DFT results

Zn3SeTe2 [P3m1, #156]; PBEsol+D3; bulk modulus: 55 GPa
ScInAl2O6 [R3, #146]; PBEsol; bulk modulus: 204 GPa
SnGeSi10 [Pm, #6]; PBEsol; bulk modulus: 85 GPa
Hg2ZnTe3 [Imm2, #44]; PBEsol+D3; bulk modulus: 58 GPa
Li2Ga2SiGe [P-4m2]; PBEsol; bulk modulus: 60 GPa
CdBiO2Br [P21/m, #11]; MACE-MPA-0+D3(BJ) (machine-learned potential); bulk modulus: 47 GPa
CuAu-ordered InGaP2; PBEsol (remark: doubtful); bulk modulus: 81 GPa
Li4Ag4SO3 [Imm2]; PBE; bulk modulus: 53 GPa
Al4SbAs2P [P-42m, #111]; PET-OMat-S (machine-learned potential); bulk modulus: 64 GPa
GaAl4As4Sb [R3m, #160]; PET-MAD-S 1.6 (machine-learned potential); bulk modulus: 64 GPa
TiW6 [C2/m, #12]; EAM (force field); bulk modulus: 259 GPa
Pb4SeS3 [Pm-3m, #221]; PBE; bulk modulus: 51 GPa
HfZrN2 [Pmmn]; PET-OMat-S (machine-learned potential); bulk modulus: 237 GPa
IrPtSi2 [Pmn21, #31]; LDA; bulk modulus: 230 GPa
MgTiSnO5 [Cmc21, #36]; SevenNet-l3i5 (machine-learned potential); bulk modulus: 142 GPa
PdAu2Cu3Sn6 [R3]; PET-MAD-S 1.6 (machine-learned potential); bulk modulus: 85 GPa
In3GaAlP5 [Imm2, #44]; SevenNet-0 (machine-learned potential); bulk modulus: 65 GPa
Ag6NbVO8 [C2]; PET-OMat-S (machine-learned potential); bulk modulus: 51 GPa
Al4AsP3 [P-43m, #215]; r²SCAN; bulk modulus: 87 GPa
Mg3CdZn4O8 [P3m1, #156]; MACE-MPA-0 (machine-learned potential); bulk modulus: 114 GPa
Ga4TeSe2S [P3m1, #156]; PBE+D3(BJ); bulk modulus: 31 GPa
PtNi6 [C2/m, #12]; MEAM (force field); bulk modulus: 198 GPa
trirutile-type MgBi2O6; SevenNet-l3i5 (machine-learned potential); bulk modulus: 113 GPa
SnSi2Ge3 [Imm2]; SevenNet-l3i5 (machine-learned potential); bulk modulus: 68 GPa